Calculated properties

Mn3FePt2Al6 (I4mm)
functional: BEEF-vdW
remark: doubtful: it includes the strain energy of another functional's geometry
ΔH_mix relative to Fe2PtAl3 (P4/mmm) and Mn2PtAl3 (P4/mmm): 3.150 meV/atom